DFT results

We ran DFT-r2SCAN on MgIn2GeN4 [I-42m] and found that its volume is 14 A^3/atom.